Calculated properties

Compound	Symmetry	System	Theory	Remark	Result
ScInZnSe3	#63	biaxially strained by +1% in the (010) plane	r²SCAN	-	calculated energy gap 1.42 eV
GaAlNP	#156	external pressure of 4.5 GPa	HSE	-	calculated energy gap 0.00 eV
Ba3Cu2Cd2As4	#164	-	MVS	-	effective mass of electrons 0.54 m₀
Si5Ge3Sn2	R3m	-	PET-OMat-S (machine-learned potential)	-	C44 35.07 GPa; VRH Poisson's ratio 0.236; empirical Vickers hardness estimate 5.963 GPa; longitudinal wave velocity of the polycrystalline aggregate 5.293 km s⁻¹; vt (polycrystal) 3.112 km s⁻¹; Debye characteristic temperature from elastic data 354.8 K
TaSi3Ge4	#6	-	r²SCAN	-	calculated energy gap 0.00 eV
Sc2YAlN4	P3m1	-	HSE	-	formation energy from the elements -1.60 eV per atom
PbSi5C6	C222	-	GGA-PBEsol	-	hole effective mass (harmonic mean over directions) 0.494 m₀; Hill-averaged shear modulus GH 152.3 GPa; Young's modulus (Voigt–Reuss–Hill average) 363.6 GPa; VRH Poisson's ratio 0.194; longitudinal wave velocity of the polycrystalline aggregate 8.857 km s⁻¹
B11 TiAu	P4/nmm	+1.6% uniaxial strain along [001]	rMS-RPBEl	-	density of states within about 0.2 eV of the Fermi energy 0.514 states/eV per atom; average Fermi velocity 4.373 10⁵ m/s; ΔE vs. the undeformed cell 1.348 meV per atom; longitudinal stress in uniaxial tension (+) or compression (−) 1.757 GPa
Cu2PbSe2Te	#44	-	GGA-PBEsol	-	formation energy from the elements -0.12 eV per atom
CaLaNi2Si4	#38	external pressure of 4 GPa	GGA-PBEsol	-	volume 16.4 Å^3/atom
InAlPSb	#25	keeping the InAlAsSb lattice	GGA-PBEsol	-	minimum optical phonon frequency ω_min at the Γ point (imaginary modes negative) 36.95 1/cm
Y2HfZrSb2	Immm	-	HSE	-	density of states within about 0.4 eV of the Fermi energy 0.764 states/eV per atom; energy relative to the composition-weighted average of YZrSb and YHfSb in their I4/mmm forms -2.523 meV per atom
CrMoPd8	P4/m	-	GGA-PBEsol	not the ground state	bulk modulus K 206 GPa
SrCa4Mg	#123	-	SevenNet-0 (machine-learned potential)	-	Hill-averaged shear modulus GH 7.51 GPa; Young's modulus (Voigt–Reuss–Hill average) 19.55 GPa; C11 24.94 GPa; C12 9.98 GPa; C13 14.12 GPa; C33 21.86 GPa
Ca2Fe3CoSi2P2	#5	-	r²SCAN	-	calculated density 4.873 g/cm^3; ⟨dNN⟩ 2.364 angstrom; unit-cell parameter a 5.450 angstrom; b lattice parameter 9.745 angstrom; lattice constant c 5.450 angstrom; cell angle beta (conventional cell) 90.08 deg
Ag4Zn2Si2Se7S	P1	-	r²SCAN	-	vt (polycrystal) 1.841 km s⁻¹; Debye characteristic temperature from elastic data 214.7 K
MgHgZn2Te4	#121	-	AK13	-	effective mass of electrons 0.22 m₀
InAl3Se4	P63mc	at 1.5 GPa	HSE06+D3(BJ)	-	calculated energy gap 1.44 eV
Ta2Ru	P4/mmm	-	SevenNet-l3i5 (machine-learned potential)	-	minimum optical phonon frequency ω_min at the Γ point (imaginary modes negative) 29.23 1/cm
Hf2Cr3Mn	#166	uniaxially strained by +2.4% along [11-20]	GGA-PBEsol	-	minimum optical phonon frequency ω_min at the Γ point (imaginary modes negative) 154.8 1/cm
Mn3Si	#223	-	HSE	doubtful	bulk modulus K 66 GPa
Zr5VNb6	#44	-	r²SCAN+D3(BJ)	-	density of states within about 0.4 eV of the Fermi energy 1.395 states/eV per atom
In2HfN3	#164	-	GGA-PBEsol	doubtful: two programs disagree under PBEsol	Young's modulus (Voigt–Reuss–Hill average) 193.1 GPa; C11 260.9 GPa; C12 62.22 GPa; C13 25.60 GPa; C33 241.2 GPa; VRH Poisson's ratio 0.206
YHf2Rh3	#123	-	GGA-PBEsol	-	volume 17.9 Å^3/atom